DFT results

r2SCAN+rVV10 gives the reaction Sc(dmae)3* → Sc vacancy + Sc(dmae)3(g) (dmae = 2-dimethylaminoethoxide) at a top Sc atom (originally bonded to 5 F) on ScF3(100) at its fivefold site (1.62 nm² cell) (remark: not checked against measurements; crowded by its periodic images; includes a rearrangement of the surface; the vacancy's form may be peculiar to r2SCAN+rVV10) a desorption energy (E<sub>des</sub>) of the etch product of 6.91 eV.
HSE06-D3(BJ)//r2SCAN+rVV10 predicts that the reaction Zr(NH2)3* + F* → Zr vacancy + ZrF(NH2)3(g) at a top Zr atom (originally bonded to 6 F; already out on the surface, 6.4 Å from its lattice site) on fluorinated m-ZrO<sub>2</sub>(-111) with 18.0 F/nm² (in a rebuilt form of the surface, 1.33 nm² cell) (remark: not checked against measurements; includes a rearrangement of the surface; the surface has many rebuilt forms, and lower ones may exist; the surface is metastable, as it has a lower form) has a desorption energy (E<sub>des</sub>) of the etch product of 4.23 eV.
r2SCAN+rVV10 gives the reaction Zr(OH)4* → Zr vacancy + Zr(OH)4(g) at a top Zr atom (originally bonded to 6 F) on (100) crystal plane of beta-phase ZrF<sub>4</sub>, as a surface (1.54 nm² cell) (remark: not checked against measurements) a desorption energy (E<sub>des</sub>) of the etch product of 4.37 eV.
ωB97M-V//r2SCAN+rVV10 predicts that the reaction Ba(PMe3)* + 2 F* → Ba vacancy + BaF2(PMe3)(g) at a top Ba atom (originally bonded to 7 F) on (111) BaF<sub>2</sub> (1.48 nm² cell) (remark: not checked against measurements) has a desorption energy (E<sub>des</sub>) of the etch product of 6.17 eV.
HSE06-D3(BJ)//r2SCAN+rVV10 predicts that the reaction In(acnac)* + 2 F* → In vacancy + InF2(acnac)(g) (acnac = 4-iminopent-2-en-2-olate) at a top In atom (originally bonded to 6 F) on (01-12) InF<sub>3</sub> (1.17 nm² cell) (remark: not checked against measurements) has a desorption energy (E<sub>des</sub>) of the etch product of 4.36 eV.
HSE06-D3(BJ)//r2SCAN+rVV10 predicts that the reaction Sn(tfac)4* → Sn vacancy + Sn(tfac)4(g) (tfac = trifluoroacetylacetonate) at a top Sn atom (originally bonded to 5 O and 1 F) on fluorinated rutile SnO<sub>2</sub>(110) slab with 9.3 surface F per nm² (1.29 nm² cell) (remark: not checked against measurements; a state may be metastable; crowded by its periodic images; sensitive to the slab's thickness; the last uptake includes an O atom's return to its site) has a desorption energy (E<sub>des</sub>) of the etch product of 2.44 eV.
r2SCAN+rVV10 predicts that the reaction Zr(CH3COO)2* + 2 F* → ZrF2(CH3COO)2(g) at the added Zr atom (originally bonded to 6 F) on β-ZrF<sub>4</sub>(100) slab with one ZrF<sub>4</sub> unit added (1.54 nm² cell) (remark: not checked against measurements) has a desorption energy (E<sub>des</sub>) of the etch product of 3.17 eV.
RPBE//r2SCAN+rVV10 gives the reaction Ca(Me2amd)2* → Ca vacancy + Ca(Me2amd)2(g) (Me2amd = N,N'-dimethylacetamidinate) at a top Ca atom (originally bonded to 7 F) on (111) CaF<sub>2</sub> (1.52 nm² cell) (remark: not checked against measurements; a state may be metastable) a desorption energy (E<sub>des</sub>) of the etch product of 1.54 eV.
ωB97M-V//r2SCAN+rVV10 gives the reaction Al(PMe3)2* + 3 F* → Al vacancy + AlF3(PMe3)2(g) at a top Al atom (originally bonded to 6 F) on sixfold-coordinated site on the α-AlF<sub>3</sub> (01-12) surface (1.92 nm² cell) (remark: not checked against measurements; a state may be metastable) a desorption energy (E<sub>des</sub>) of the etch product of 4.40 eV.